Simulation summary

| Compound | Symmetry | Case | Theory | DOS near E_F (about ±0.4 eV) [states/eV per atom] |
|---|---|---|---|---|
| tetragonal La2Pt3NiGa4 | No. 115 | neutral Ga_i, 30-atom supercell | WC | 0.601 |